formula, space group, case, theory, remark, result
CoPtGe2, P21/m, "neutral Co-on-Pt antisite, 32-atom cell, from the pure elements", HSE06, doubtful: it includes the strain energy of another functional's geometry, formation energy 1.83 eV
PdWP2, P6_3/mmc, "bismuth dopant on a phosphorus site, 1 of 16 replaced", r²SCAN, -, lattice constant a 3.441 Å; lattice constant c 12.13 Å; mean distance from the doped site to its 6 nearest neighbours 2.752 Å; change in volume per atom 2.833 %
Co2Pt6Ni, Fmmm, "(010) slab, 11.2 Å thick", PBEsol, -, net magnetic moment 0.77 μB per atom
CsCrSe2, R-3m, "(11-20) slab, 3.9 Å thick", HSE06, doubtful: it includes the strain energy of another functional's geometry, surface energy 0.22 J/m²
LaYO3, P-6m2, "zirconium dopant on a lanthanum site, 1 of 6 replaced", HSE06, -, substitution energy 0.58 eV
Ga3Al3Sb2PAs3, Cm, "(010) slab, 6.1 Å thick", PET-OMat-S (machine-learned potential), -, surface energy 0.58 J/m²
Pd5AuAl6, P2/m, "(001) surface, 13.0 Å film", HSE06, -, density of states within about 0.2 eV of the Fermi level 0.261 states/eV per atom
CaGa4O7, C2/c, -, HSE06, -, calculated widest gap near the Fermi level 4.455 eV; calculated gap between filled and empty levels 4.455 eV
TaVO5, Pnma, "indium dopant on a vanadium site, 1 of 4 replaced", LAK, -, net spin moment of the cell 2 μB; largest spin moment on one atom 0.590 μB
YCu3P2, P-3m1, "(11-20) slab, 7.9 Å thick", LDA, doubtful, work function 4.09 eV
Heusler ZrCo2Al, -, "(110) slab, 4.2 Å thick", PBEsol, -, mean distance to the nearest neighbour 2.410 Å; distance between the film's outermost nuclei 2.357 Å; shortest distance between two atoms 2.388 Å
TiCoSn, P63/mmc, "neutral Ti-on-Co antisite, 36-atom cell", AM05, -, density of states within about 0.4 eV of the Fermi level 0.911 states/eV per atom
InNbO4, C2/m, -, HSE06, -, calculated smallest direct gap 5.476 eV
UPdGa, P-62m, "(10-10) surface, 17.6 Å film", LDA, -, density of states within about 0.2 eV of the Fermi level 2.140 states/eV per atom; spin polarisation near the Fermi level 70.68 %; largest spin moment on one atom 2.250 μB
PtPd2Ni9, P4/mmm, "gallium dopant on a platinum site, 1 of 4 replaced", r²SCAN, -, density of states within about 0.4 eV of the Fermi level 1.073 states/eV per atom; spin polarisation near the Fermi level -72.00 %; net spin moment of the cell 31.03 μB; largest spin moment on one atom 0.870 μB
ordered CrTa0.5Nb0.5C2, R-3m, "zirconium dopant on a niobium site, 1 of 4 replaced", PBEsol, "doubtful: the cells may differ in a second way, such as a distortion that only some of them made, so their differences needn't come from the stated change", net spin moment of the cell 12.17 μB
InCdTiCl6, P312, "(11-20) slab, 6.6 Å thick", r²SCAN, -, ionization potential 5.18 eV
Cs2CaH4, I4/mmm, "neutral Ca interstitial, 35-atom cell", WC, -, calculated widest gap near the Fermi level 2.842 eV; calculated gap between filled and empty levels 0.000 eV
SrScHfPt2, I-4m2, "(100) slab, 6.8 Å thick", mBEEF, -, work function 3.54 eV
BaCuO2, P3121, "(10-10) surface, 11.4 Å film", PBEsol, -, work function 3.92 eV
Sc5Al3Ir4Co2Ni2, Pm, -, r²SCAN, -, net magnetic moment 0.13 μB per atom
Sc5GaN6, C2/m, "neutral scandium vacancy (site 1 of 3), simulation box of 36 atoms", revPBE0, -, calculated widest gap near the Fermi level 1.514 eV; calculated gap between filled and empty levels 0.000 eV; net spin moment of the cell 1 μB; largest spin moment on one atom 0.190 μB
FeBiO4, Cmmm, "neutral O vacancy (4-fold site), 24-atom cell", HSE12, -, largest spin moment on one atom 4.236 μB
MgScRuIrZn2, P1, -, r²SCAN, -, volume 15.3 Å³ per atom
Zr3Pt2AuAl3, P31m, "Fe substituting for Pt, 1 in 6", PBEsol, -, density of states within about 0.4 eV of the Fermi level 0.474 states/eV per atom
Ba2Se3, Cmc21, -, r²SCAN, -, calculated smallest direct gap 1.404 eV
Fe7Pt, Im-3m, -, PBEsol+DMFT, -, largest lasting moment of a d shell in the paramagnet 2.280 μB; largest instantaneous moment of a d shell 2.606 μB
NiAgF2, R-3m, "(11-20) slab, 4.4 Å thick", HSE06, doubtful: it includes the strain energy of another functional's geometry, surface energy 0.73 J/m²
Ni2InSn2, -, "thin film exposing the (100) face, ~9 Å thick ({100} of the parent tetragonal lattice), outermost Sn replaced by Bi", r²SCAN, doubtful, density of states within about 0.2 eV of the Fermi level 0.491 states/eV per atom
LaNiRuGe2, F222, -, SevenNet-0 (machine-learned potential), -, shear modulus (Hill average) 31.52 GPa; Young's modulus (Hill average) 86.09 GPa; elastic constant C11 160.2 GPa; elastic constant C12 88.08 GPa; elastic constant C13 87.49 GPa; elastic constant C33 124.3 GPa
Fe3Ge2, R-3m, -, PBEsol, -, volume 12.9 Å³ per atom
ordered Mg0.5Zn0.5Se, Pmc2_1, "(010) slab, 21.3 Å thick", PBEsol, -, electron affinity 3.99 eV